Simulation summary

We ran rev-vdW-DF2//r2SCAN+rVV10 on the etch step (*O)SiF3 + Cl(g) → *O• + SiClF3(g) (Cl• breaking the last Si-O back bond, from the Si side; once the site has reacted with 2 HF) on α-cristobalite SiO2(101) with 4.9 F atoms per nm² (1.63 nm² slab cell) (remark: r2SCAN+rVV10 missed its lab check on barriers; semilocal DFT tends to lower or remove radicals' barriers) and found that its activation barrier (from the adsorbed state) is 1.25 eV, its reverse barrier (from the adsorbed products) is 0.17 eV and its overall barrier (largest rise from any state to a later one, desorption included) is 1.41 eV.